Computed values

Na4BaSb2 [R-3m] was studied in r²SCAN+rVV10 with independent particles and r²SCAN+rVV10's gap, where absorption reaches 1 per μm, where its photon energy at α = 1 × 10⁴ cm⁻¹ equals 1.44 eV.
cubic beryllium arsenide [Pn3̄m] was studied in an independent-particle absorption spectrum (r²SCAN+rVV10, shifted to HSE06's gap), where its photon energy at α = 1 × 10⁴ cm⁻¹ equals 0.61 eV, its independent-particle electronic dielectric constant equals 12.31, its spread in the absorption edge across light polarizations equals 0.00 eV and its computed optical absorption edge minus bandgap equals 0.03 eV.
orthorhombic Ge₂N₃Na [Cmc2₁] was studied in r²SCAN with independent particles and HSE06's gap, where absorption reaches 1 per μm (remark: by direct transitions alone, 0.19 eV above the indirect gap), where its photon energy at α = 1 × 10⁴ cm⁻¹ equals 4.20 eV.
Within r²SCAN+rVV10 with independent particles and r²SCAN+rVV10's gap, where absorption reaches 1 per μm, rhombohedral Pt₂RbS₃ [R3̄m] is found to have a photon energy at α = 1 × 10⁴ cm⁻¹ of 1.47 eV.
trigonal cadmium indium sulfide [P3̄m1] was studied in r²SCAN with independent particles and r²SCAN's gap, where absorption reaches 1 per μm (remark: by direct transitions alone, 0.58 eV above the indirect gap), where its photon energy at α = 1 × 10⁴ cm⁻¹ equals 1.43 eV.
Within r²SCAN with independent particles and r²SCAN's gap, where absorption reaches 1 per μm, tetragonal GeLi₂MgS₄ [I4̄] (gap: own, wavelength: 589, thickness: 500) (remark: by direct transitions alone, 0.24 eV above the indirect gap) is found to have a photon energy at α = 1 × 10⁴ cm⁻¹ of 3.62 eV.
Within an independent-particle absorption spectrum (r²SCAN+rVV10, shifted to HSE06's gap), PbCl2-type thorium disulfide [Pnma] is found to have a photon energy at α = 1 × 10⁴ cm⁻¹ of 2.68 eV, an independent-particle electronic dielectric constant of 8.14, a spread in the absorption edge across light polarizations of 0.30 eV and a computed optical absorption edge minus bandgap of 0.92 eV.
Within r²SCAN with independent particles and HSE06's gap, where absorption reaches 1 per μm, tetragonal HNSi₂Sr₆ [I4/m] (gap: HSE06, wavelength: 589, thickness: 500) is found to have a photon energy at α = 1 × 10⁴ cm⁻¹ of 0.98 eV.
Within r²SCAN+rVV10 with independent particles and r²SCAN+rVV10's gap, where absorption reaches 1 per μm, hexagonal AsCdRb [P6₃/mmc] is found to have a photon energy at α = 1 × 10⁴ cm⁻¹ of 0.24 eV.
Within r²SCAN+rVV10 with independent particles and HSE06's gap, where absorption reaches 1 per μm, monoclinic Cd₃HgSe₄ [C2/m] (gap: HSE06, wavelength: 589, thickness: 500) (remark: by direct transitions alone, 0.21 eV above the indirect gap) is found to have a photon energy at α = 1 × 10⁴ cm⁻¹ of 2.23 eV.
Within an independent-particle absorption spectrum (r²SCAN+rVV10, shifted to HSE06's gap), orthorhombic NbRbS₃ [Cmc2₁] is found to have a photon energy at α = 1 × 10⁴ cm⁻¹ of 1.79 eV, an independent-particle electronic dielectric constant of 7.32, a spread in the absorption edge across light polarizations of 0.57 eV and a computed optical absorption edge minus bandgap of 0.89 eV.
monoclinic Al₁₂O₂₁Sr₈Te₂ [Cm] was studied in r²SCAN with independent particles and HSE06's gap, where absorption reaches 1 per μm, where its photon energy at α = 1 × 10⁴ cm⁻¹ equals 3.58 eV.